Simulation summary

DFT (r2SCAN) run on Ge64N (space group Cm), ISPIN = 1 finished: formation energy = 0.0 eV atom⁻¹
r²SCAN+D4 run on SbAsSe3 (space group Pnma), (001) surface finished: ionization potential (IP) = 5.3 eV
DFT (r2SCAN) run on Sr5Bi3O (space group I4/mcm) finished: computed smallest direct band-gap energy Eg,dir = 0.11 eV
r²SCANh run on Sc18Mo2O30(SO6) (space group P-3) finished: formation energy = -3.4 eV atom⁻¹
r²SCAN+rVV10 run on LaPdBi (space group F-43m) finished: total magnetic moment per atom = 0.0 μ_B/atom
r²SCAN+rVV10 run on MnAl31Bi16P16 (space group C2) finished: bulk modulus K = 65 GPa
DFT (r2SCAN) run on ScGe3 (space group Cmcm) finished: shear modulus = 62 GPa, Young's modulus of elasticity = 150 GPa
HSEsol run on SrSiF6 (strontium fluorosilicate) (space group R-3) finished: formation energy = -3.7 eV atom⁻¹
DFT (r2SCAN) run on Sc2Ni2Cu (space group Immm) finished: V/N = 15 Å³/atom
hybrid DFT (HSE06) run on Sn3WO6 (space group C2/c) finished: computed smallest direct band-gap energy Eg,dir = 2.79 eV
r²SCAN+U run on Sr15Cu8SnO24 (space group P1) finished: bulk modulus K = 103 GPa
HSE06+D3 run on Cd4Se3S (space group Pmn21) finished: computed E_gap = 1.8 eV
DFT (r2SCAN) run on Y2AuTe (space group Cmcm) finished: V/N = 27 Å³/atom
r²SCAN+rVV10 run on K2CuNbSe4(012) slab (space group Fddd) finished: surface energy = 0.3 J/m2
hybrid DFT (HSE06) run on Sc2GaTe (space group C2/m) finished: computed E_gap = 0.0 eV
r²SCAN+rVV10 run on chalcopyrite magnesium germanium phosphide(110) slab finished: ionization potential (IP) = 5.7 eV